Relaxed structures from a DFT study of Bi on As's site at the As core of the 90° Shockley partial in GaAs (F-43m)

They can include metastable forms and reference structures, such as a clean host or a free molecule. Learned potentials proposed many of the starting structures, and made any amorphous part.

The defect in the dipole's cell (As287BiGa288, charge -3, net moment 1 μB), relaxed in r2SCAN:
576
Lattice="19.6274 -19.6999 0.0151 21.968 19.6999 -0.0305 0 0 16.0337" pbc="T T T"
As 20.433 -16.832 0.01
Ga 22.718 -16 0.01
Ga 17.982 -12.728 0.007
As 10.975 -10.278 0.012
As 17.962 -10.264 0.005
Ga 20.281 -9.443 0.002
As 20.318 -6.985 0.003
Ga 22.635 -6.157 -0.002
Ga 29.493 -6.213 0
Ga 8.599 -6.119 0.013
As 29.548 -3.785 0.001
As 36.232 -3.786 0.026
As 8.51 -3.661 0.015
As 22.747 -3.702 0
Ga 31.841 -2.995 0.046
Ga 3.819 -2.865 0.012
Ga 18.188 -2.878 -0.002
As 18.522 -0.433 -0.002
As 25.331 -0.414 -0.008
Ga 35.825 0.284 0.039
Ga 1.131 0.41 0.022
As 21.127 2.863 -0.005
Ga 16.638 3.747 -0.004
Ga 23.459 3.699 -0.003
As 30.557 6.139 -0.008
As 16.711 6.18 -0.003
As 23.578 6.157 -0.007
Ga 32.926 6.916 -0.017
Ga 19.005 6.989 -0.009
Ga 25.909 6.977 -0.004
As 19.027 9.433 -0.009
As 25.946 9.439 -0.008
Ga 14.435 10.215 0.01
Ga 21.324 10.262 -0.014
Ga 28.272 10.264 0.001
As 14.408 12.642 0.037
As 21.288 12.714 -0.018
As 28.248 12.729 -0.012
Ga 16.685 13.486 -0.001
Ga 23.587 13.542 -0.018
As 23.487 15.995 -0.025
Ga 18.849 16.799 -0.015
As 32.222 -0.628 0.136
As 3.471 -0.414 0.079
Ga 7.916 0.4 0.055
Ga 13.884 0.618 0.269
Ga 11.642 0.612 1.304
As 12.242 -3.574 1.85
Ga 12.179 -6.058 1.939
As 10.965 2.934 1.893
Ga 8.705 7.023 1.94
As 16.975 -16.835 2.005
Ga 19.271 -16 2.012
As 19.164 -13.543 2.009
As 26.047 -13.501 1.985
Ga 14.482 -12.734 2.014
Ga 21.466 -12.722 2.007
As 14.475 -10.254 2.005
As 21.433 -10.267 2.005
As 28.312 -10.247 1.981
Ga 30.624 -9.485 1.99
Ga 9.817 -9.403 2.021
Ga 16.804 -9.432 2.012
Ga 23.734 -9.438 2.004
As 30.62 -7.064 1.99
As 16.841 -6.965 2.017
As 23.76 -6.99 2.002
As 9.831 -6.906 2.011
Ga 19.177 -6.156 2.011
Ga 26.065 -6.183 1.994
As 5.035 -3.666 2.024
As 19.299 -3.698 2.019
As 26.142 -3.737 1.993
Ga 21.636 -2.865 2.008
Ga 28.444 -2.946 1.987
Ga 35.126 -2.863 2.019
Ga 14.683 -2.815 1.978
As 28.668 -0.504 1.951
As 34.641 -0.487 2
As 21.909 -0.414 2.018
Ga 17.494 0.402 2.031
Ga 24.242 0.429 2
Ga 39.309 0.408 1.972
Bi 31.769 2.68 2.031
As 4.241 2.873 1.999
As 17.709 2.859 2
As 24.6 2.874 2.007
Ga 34.355 3.597 1.994
Ga 20.011 3.691 2.004
Ga 26.974 3.685 2.018
Ga 6.492 3.758 1.959
Ga 13.207 3.824 1.964
As 20.127 6.147 1.996
As 34.13 6.087 1.99
As 13.268 6.241 1.993
As 27.069 6.152 2.007
Ga 29.425 6.942 2.03
Ga 15.575 6.984 1.999
Ga 22.436 6.983 1.998
As 15.586 9.415 2.006
As 22.475 9.441 1.993
As 29.457 9.434 2.006
Ga 17.877 10.239 1.998
Ga 24.788 10.273 1.995
As 17.844 12.678 1.997
As 24.767 12.733 1.99
Ga 20.124 13.523 1.988
Ga 27.082 13.574 1.995
As 20.026 15.97 1.98
Ga 22.298 16.812 1.978
As 22 19.269 1.984
Ga 32.898 -6.223 2.059
As 32.876 -3.799 2.109
Ga 7.353 -2.791 2.061
As 15.204 -0.404 2.058
Ga 31.04 0.075 2.147
Ga 4.664 0.426 2.066
As 7.047 -0.335 2.201
As 11.752 -0.363 3.631
Ga 35.926 0.371 3.847
Ga 11.192 -2.753 3.91
Ga 9.855 3.81 3.922
As 9.847 6.241 3.937
As 20.439 -16.827 4.02
Ga 22.727 -15.997 4.021
As 15.693 -13.54 4.014
As 22.617 -13.545 4.013
Ga 18.004 -12.717 4.015
Ga 24.907 -12.719 4.005
As 10.98 -10.272 4.02
As 17.976 -10.257 4.012
As 24.866 -10.274 4.004
Ga 27.163 -9.471 3.992
Ga 13.303 -9.396 4.002
Ga 20.292 -9.44 4.011
As 20.329 -6.984 4.01
As 27.162 -7.042 3.998
As 13.323 -6.904 3.981
Ga 29.474 -6.318 3.992
Ga 22.643 -6.154 4.007
Ga 15.679 -6.115 4.021
Ga 8.677 -6.005 4.022
As 29.467 -3.913 3.978
As 36.259 -3.761 3.996
As 22.759 -3.701 4.008
As 15.774 -3.649 4.032
As 8.705 -3.495 4.028
Ga 3.796 -2.873 4.016
Ga 18.156 -2.857 4.023
Ga 25.076 -2.875 4
As 3.466 -0.418 4.019
As 25.336 -0.423 4.003
As 38.261 -0.434 3.991
Ga 1.147 0.418 4.002
Ga 14.049 0.394 4.045
Ga 27.659 0.376 3.955
As 28.111 2.821 4.038
As 35.505 2.829 4.023
As 14.277 2.869 3.953
As 21.134 2.867 4.01
As 7.573 3.002 3.99
Ga 16.574 3.676 3.996
Ga 23.465 3.705 4.008
Ga 37.791 3.697 4
As 16.681 6.128 3.999
As 23.587 6.167 4.003
Ga 32.942 6.925 4.001
Ga 12.138 7.029 3.995
Ga 18.981 6.956 3.998
Ga 25.919 6.996 4.006
As 19.017 9.405 3.995
As 12.134 9.453 3.998
As 25.968 9.466 3.998
Ga 14.443 10.217 4.007
Ga 21.312 10.249 3.996
Ga 28.3 10.309 4
As 14.428 12.642 4.019
As 21.282 12.701 3.991
As 28.308 12.793 3.993
Ga 16.7 13.501 3.998
Ga 23.579 13.534 3.991
As 23.473 15.986 3.985
Ga 18.882 16.81 3.986
Ga 31.706 -3.061 4.144
As 18.494 -0.413 4.088
Ga 20.833 0.416 4.051
As 30.584 6.099 4.063
Ga 30.529 3.602 4.177
Ga 8.078 0.615 4.288
As 31.202 -0.674 4.606
Ga 10.314 0.605 5.327
As 28.93 -0.616 5.785
As 34.9 -0.46 5.876
As 10.938 2.93 5.904
As 16.995 -16.828 6.041
Ga 19.289 -15.997 6.036
As 19.169 -13.539 6.025
As 26.044 -13.499 6.024
Ga 14.509 -12.716 6.015
Ga 21.472 -12.72 6.022
As 21.437 -10.264 6.018
As 28.314 -10.251 5.997
As 14.485 -10.242 6.004
Ga 30.617 -9.465 6.019
Ga 9.819 -9.398 6.023
Ga 16.815 -9.43 6.015
Ga 23.738 -9.436 6.008
As 16.855 -6.969 6.01
As 23.765 -6.988 6.012
As 30.616 -7.041 6.021
As 9.83 -6.904 6.025
Ga 32.925 -6.288 6.047
Ga 19.189 -6.156 6.015
Ga 26.073 -6.189 6.006
Ga 12.175 -6.057 6.006
As 5.009 -3.693 6.013
As 19.317 -3.702 6.013
As 26.148 -3.745 6.008
As 12.228 -3.568 6.004
Ga 28.457 -3.009 5.973
Ga 21.656 -2.867 6.017
Ga 35.113 -2.927 5.98
Ga 7.314 -2.81 6.013
As 21.976 -0.421 6.031
Ga 24.303 0.428 6.025
Ga 39.354 0.42 5.987
As 4.232 2.88 6.017
As 17.681 2.857 6.009
As 24.596 2.879 6.017
Ga 13.227 3.721 5.966
Ga 19.997 3.684 6.006
Ga 26.956 3.69 6.006
Ga 34.255 3.666 6.015
Ga 6.495 3.761 6.019
As 20.117 6.142 6.004
As 34.157 6.138 6.005
As 13.254 6.169 5.985
As 27.073 6.16 6.009
Ga 8.709 7.012 5.96
Ga 15.556 6.959 5.999
Ga 22.428 6.977 6.002
Ga 29.419 6.989 6.027
As 15.58 9.395 6.004
As 22.47 9.435 6
As 29.451 9.466 6.013
Ga 17.874 10.222 5.996
Ga 24.783 10.264 5.999
As 17.852 12.663 5.987
As 24.757 12.721 5.995
Ga 20.13 13.523 5.996
Ga 27.069 13.555 5.99
As 20.039 15.974 5.99
Ga 22.313 16.821 5.996
As 22.058 19.283 6.004
As 32.9 -3.868 6.086
Ga 14.637 -2.785 6.058
As 6.762 -0.399 6.093
Ga 4.483 0.417 6.06
Ga 17.305 0.414 6.081
As 31.92 2.797 6.125
As 14.915 -0.334 6.201
Ga 32.625 0.392 6.28
As 10.203 -0.387 7.634
Ga 10.818 -2.775 7.911
Ga 27.939 0.406 7.939
Ga 35.945 0.355 7.896
Ga 9.87 3.779 7.924
As 20.443 -16.826 8.046
Ga 22.727 -15.994 8.037
As 15.677 -13.545 8.029
As 22.627 -13.535 8.028
Ga 17.995 -12.72 8.03
Ga 24.907 -12.671 8.017
As 10.981 -10.261 8.032
As 17.97 -10.256 8.025
As 24.884 -10.228 8.015
Ga 13.313 -9.426 8.013
Ga 20.29 -9.436 8.023
Ga 27.189 -9.422 8.001
As 20.331 -6.977 8.024
As 27.215 -6.978 8.012
As 13.355 -6.949 7.989
Ga 29.525 -6.183 8.026
Ga 8.599 -6.116 8.031
Ga 15.703 -6.146 8.017
Ga 22.651 -6.148 8.02
As 36.257 -3.801 7.97
As 8.509 -3.659 8.033
As 15.83 -3.689 8.013
As 22.779 -3.691 8.021
As 29.583 -3.734 8.018
Ga 3.824 -2.863 8.035
Ga 18.19 -2.874 8.02
Ga 25.109 -2.857 8.016
As 18.526 -0.429 8.02
As 25.518 -0.417 7.962
As 38.261 -0.443 7.983
Ga 20.849 0.415 8.013
As 35.444 2.804 8.018
As 7.63 2.883 7.999
As 21.122 2.866 8.013
As 28.185 2.858 7.974
As 14.35 3 8.003
Ga 16.631 3.75 8.01
Ga 23.451 3.705 8.01
Ga 37.751 3.689 8.013
As 30.596 6.108 8.012
As 9.84 6.212 7.959
As 16.707 6.182 8.008
As 23.574 6.162 8.009
Ga 32.939 6.942 8.009
Ga 12.136 6.995 7.988
Ga 19.001 6.989 8.007
Ga 25.906 6.981 8.006
As 12.133 9.424 7.999
As 19.027 9.432 8.005
As 25.944 9.444 8.006
Ga 14.443 10.189 8.012
Ga 21.323 10.263 8.004
Ga 28.267 10.279 8.013
As 14.43 12.613 8.029
As 21.292 12.714 8.002
As 28.246 12.74 8.004
Ga 16.705 13.463 7.984
Ga 23.59 13.544 8.002
As 23.493 15.996 8.001
Ga 18.872 16.793 7.989
Ga 31.913 -3.027 8.142
As 3.487 -0.412 8.112
Ga 1.154 0.417 8.07
Ga 7.915 0.401 8.075
Ga 30.605 3.612 8.061
Ga 13.878 0.619 8.287
As 32.475 -0.637 8.541
Ga 11.638 0.612 9.322
As 34.733 -0.636 9.758
As 12.241 -3.572 9.868
As 10.964 2.933 9.911
As 16.968 -16.836 10.046
Ga 19.27 -15.997 10.045
As 19.163 -13.541 10.034
As 26.049 -13.498 10.005
Ga 14.458 -12.766 10.033
Ga 21.469 -12.716 10.029
As 14.463 -10.276 10.025
As 21.442 -10.26 10.025
As 28.309 -10.244 10.003
Ga 30.615 -9.479 10.017
Ga 9.817 -9.398 10.04
Ga 16.795 -9.444 10.031
Ga 23.746 -9.423 10.023
As 30.61 -7.053 10.028
As 16.841 -6.973 10.035
As 23.785 -6.971 10.022
As 9.831 -6.902 10.03
Ga 19.179 -6.157 10.028
Ga 12.179 -6.057 9.959
Ga 26.096 -6.149 10.017
As 5.035 -3.663 10.046
As 19.31 -3.697 10.034
As 26.207 -3.696 10.019
Ga 35.127 -3.051 9.985
Ga 21.652 -2.86 10.021
Ga 28.527 -2.893 10.037
Ga 14.681 -2.815 9.995
As 21.972 -0.413 10.01
As 28.864 -0.447 10.019
Ga 17.488 0.406 10.046
Ga 24.34 0.42 9.971
Ga 39.278 0.407 10.02
As 4.249 2.874 10.022
As 17.701 2.864 10.015
As 24.616 2.873 9.995
Ga 34.13 3.533 10.02
Ga 20.002 3.697 10.017
Ga 26.989 3.672 9.992
Ga 6.497 3.761 9.979
Ga 13.206 3.822 9.982
As 27.077 6.147 9.998
As 34.096 6.05 10.007
As 13.269 6.239 10.011
As 20.121 6.152 10.013
Ga 8.705 7.025 9.961
Ga 15.577 6.977 10.015
Ga 22.431 6.987 10.013
Ga 29.426 6.962 10.015
As 15.589 9.405 10.019
As 22.471 9.444 10.011
As 29.454 9.448 10.007
Ga 17.877 10.236 10.009
Ga 24.785 10.274 10.01
As 17.843 12.675 10.004
As 24.765 12.734 10.01
Ga 20.123 13.521 10.005
Ga 27.08 13.578 10.013
As 20.021 15.97 9.998
Ga 22.294 16.814 9.999
As 21.978 19.27 10.013
Ga 32.921 -6.337 10.067
As 32.899 -3.939 10.139
Ga 7.354 -2.79 10.082
As 15.201 -0.404 10.074
Ga 4.671 0.426 10.097
As 31.686 2.782 10.092
As 7.052 -0.335 10.225
Ga 31.182 0.353 10.338
As 11.752 -0.363 11.648
Ga 11.192 -2.752 11.928
Ga 9.857 3.807 11.941
As 20.449 -16.828 12.037
Ga 22.735 -15.992 12.039
As 15.65 -13.585 12.035
As 22.624 -13.538 12.031
Ga 17.973 -12.744 12.036
Ga 24.914 -12.704 12.023
As 10.977 -10.28 12.038
As 17.961 -10.278 12.03
As 24.882 -10.253 12.023
Ga 13.297 -9.406 12.021
Ga 20.282 -9.449 12.028
Ga 27.179 -9.432 12.012
As 20.33 -6.99 12.026
As 27.2 -6.991 12.022
As 13.322 -6.912 11.998
Ga 22.647 -6.15 12.023
Ga 29.507 -6.206 12.033
Ga 15.676 -6.12 12.036
Ga 8.677 -6.005 12.04
As 29.566 -3.771 12.043
As 36.249 -3.791 12.024
As 15.774 -3.652 12.045
As 22.776 -3.696 12.02
As 8.706 -3.496 12.047
Ga 3.789 -2.875 12.037
Ga 18.156 -2.858 12.032
Ga 25.1 -2.861 12.019
As 38.092 -0.451 11.961
As 3.452 -0.421 12.04
As 25.387 -0.411 12.003
Ga 35.649 0.291 12.001
Ga 1.127 0.413 12.029
Ga 20.85 0.414 12.034
Ga 27.719 0.423 11.997
As 35.361 2.763 12.017
As 14.278 2.868 11.97
As 21.134 2.866 12.012
As 28.107 2.865 12.019
As 7.577 3 12.008
Ga 37.695 3.643 12.01
Ga 16.573 3.68 12.015
Ga 23.465 3.7 12.002
As 16.68 6.133 12.021
As 30.565 6.132 12.036
As 9.847 6.237 11.954
As 23.589 6.163 12.008
Ga 32.925 6.916 12.018
Ga 12.137 7.023 12.012
Ga 18.979 6.962 12.018
Ga 25.922 6.988 12.006
As 12.133 9.445 12.014
As 19.01 9.413 12.017
As 25.967 9.46 12.007
Ga 14.45 10.185 12.03
Ga 21.309 10.25 12.016
Ga 28.296 10.314 12.007
As 14.436 12.597 12.05
As 21.275 12.703 12.013
As 28.307 12.795 12.006
Ga 16.697 13.476 12.012
Ga 23.573 13.533 12.01
As 23.465 15.985 12.007
Ga 18.857 16.807 11.996
Ga 31.85 -2.952 12.128
As 18.504 -0.413 12.089
Ga 14.049 0.394 12.061
Ga 30.513 3.653 12.061
As 32.301 -0.58 12.259
Ga 8.083 0.613 12.309
Ga 10.316 0.605 13.346
As 10.942 2.929 13.922
As 16.969 -16.85 14.024
Ga 19.268 -16.01 14.033
As 19.157 -13.55 14.038
As 26.044 -13.5 14.04
Ga 14.447 -12.78 14.036
Ga 21.463 -12.724 14.035
As 14.458 -10.288 14.019
As 21.435 -10.266 14.032
As 28.309 -10.255 14.011
Ga 16.791 -9.457 14.03
Ga 30.61 -9.469 14.029
Ga 9.817 -9.402 14.039
Ga 23.738 -9.428 14.023
As 16.842 -6.989 14.024
As 23.771 -6.977 14.027
As 30.609 -7.049 14.036
As 9.83 -6.907 14.041
Ga 19.178 -6.168 14.026
Ga 26.08 -6.155 14.024
Ga 12.175 -6.059 14.021
As 5.008 -3.699 14.03
As 19.308 -3.711 14.021
As 26.178 -3.706 14.029
As 12.229 -3.57 14.019
Ga 35.13 -2.965 14.042
Ga 21.646 -2.874 14.02
Ga 28.49 -2.896 14.037
Ga 7.313 -2.812 14.029
As 28.757 -0.452 14.012
As 21.958 -0.426 14.025
Ga 24.275 0.428 14.005
Ga 39.235 0.385 13.985
As 31.639 2.727 14.033
As 4.237 2.877 14.032
As 17.687 2.858 14.024
As 24.579 2.878 14.014
Ga 34.086 3.499 14.04
Ga 13.231 3.719 13.984
Ga 20.005 3.681 14.018
Ga 26.929 3.7 14.011
Ga 6.497 3.76 14.035
As 34.087 6.027 14.017
As 20.121 6.141 14.019
As 13.257 6.167 14.001
As 27.063 6.167 14.019
Ga 8.707 7.01 13.974
Ga 15.557 6.961 14.026
Ga 22.434 6.971 14.016
Ga 29.406 7.001 14.028
As 15.578 9.397 14.04
As 22.471 9.43 14.016
As 29.446 9.473 14.017
Ga 17.868 10.233 14.022
Ga 24.785 10.256 14.014
As 17.835 12.675 14.025
As 24.756 12.715 14.01
Ga 20.114 13.528 14.015
Ga 27.069 13.548 14.008
As 20.012 15.979 14.009
Ga 22.289 16.821 14.009
As 21.981 19.279 14.002
Ga 32.916 -6.304 14.061
As 32.907 -3.91 14.091
Ga 14.638 -2.786 14.072
As 34.721 -0.579 14.058
As 6.762 -0.401 14.108
Ga 4.483 0.414 14.072
Ga 17.315 0.413 14.088
As 14.922 -0.335 14.213
Ga 31.119 0.242 14.181
As 10.206 -0.388 15.651
Ga 10.819 -2.777 15.927
Ga 30.44 3.665 15.946
Ga 9.871 3.778 15.94
As 15.666 -13.56 16.04
As 22.62 -13.543 16.039
Ga 24.9 -12.68 16.031
As 24.873 -10.24 16.029
Ga 13.305 -9.435 16.024
Ga 27.175 -9.437 16.015
As 13.352 -6.956 16.002
As 27.19 -7 16.024
Ga 15.699 -6.15 16.03
As 15.828 -3.692 16.026
Ga 25.065 -2.866 16.024
As 38.195 -0.45 16.018
Ga 20.843 0.414 16.02
Ga 27.659 0.411 15.981
As 35.456 2.765 15.993
As 7.63 2.882 16.014
As 28.06 2.856 16.012
As 14.355 3 16.021
Ga 37.741 3.67 15.992
As 9.84 6.212 15.973
Ga 12.138 6.993 16.001
As 12.135 9.42 16.006
